As_S (site 2 of 3) in Sn2S3Se [#12] (8.33% As) was studied in PBE+D3(BJ) (remark: doubtful), where its total spin moment per cell equals 0.113 μ_B and its largest local magnetic moment (spin contribution) equals 0.029 μ_B.

Within vdW-DF-cx, the (110) surface plane of RuCoSi2 [#123] (4.1 Å film) is found to have an average DOS within approximately ±0.2 eV of the Fermi level of 0.730 states/eV per atom.

Within r2SCAN meta-GGA, a neutral Ge vacancy in Ti2SiGe [P2/m] (24-atom cell) is found to have an average DOS within approximately ±0.4 eV of the Fermi level of 0.653 states/eV per atom.

Zn_Au in Ti2CoAuGe2 [#31] (1 in 4) was studied in PET-OMat-S (machine-learned potential), where its energy of substitution equals 0.02 eV.

Mg4SiGe [#123] was studied in r2SCAN meta-GGA, where its V/N equals 21.4 Å^3/atom.

A neutral O interstitial in MgZnO2 [R3m] (28-atom cell) was studied in DFT (PBE), where its maximum host-atom displacement Δr_max equals 0.739 angstrom.

Within SevenNet-l3i5 (machine-learned potential), Sn2SiGeO8 [#71] is found to have a V/N of 10.6 Å^3/atom.

Sn substituting for Ga in GaAl3O6 [R3] (1 in 4) was studied in DFT-LDA, where its energy of substitution equals 3.67 eV.

S_N (next to 3 V and 3 Zr) in ZrV2CN2 [#156] (25% S) was studied in DFT (PBEsol), where its average DOS within approximately ±0.4 eV of the Fermi level equals 0.607 states/eV per atom.

Nb substituting for Ta in TaVWN3 [P-6] (25% Nb) was studied in optB88-vdW, where its average DOS within approximately ±0.4 eV of the Fermi level equals 0.569 states/eV per atom.

Within DFT-LDA, the (110) surface plane of NbWCr2N2 [#99] (8.5 Å film) (remark: doubtful) is found to have a computed band gap Eg of 0.00 eV.

Within DFT (PBEsol), the (10-10) surface plane of Mn3Ir [#194] (8.9 Å film) (remark: doubtful) is found to have an E_vac − EF of 4.97 eV.

YIn2Ga9N12 [#1] was studied in DFT-LDA (remark: doubtful: it includes the strain energy of another functional's geometry), where its energy relative to the composition-weighted average of InGa3N4 and YGa3N4 in their Pm forms equals 0.704 meV atom⁻¹.

Within DFT (PBE), orthorhombic CsPbBr3 is found to have a computed band gap Eg of 2.90 eV.

Within DFT (PBEsol), V_Si^{×} (next to 2 Ge and 2 Si) in Ge7Si3 [#44] (30-atom cell, Si-rich) (remark: doubtful) is found to have a ΔEf of 2.59 eV.

B_i^{×} in Cu2H [#12] (36-atom cell) was studied in PBE+D3(BJ), where its average DOS within approximately ±0.4 eV of the Fermi level equals 0.171 states/eV per atom.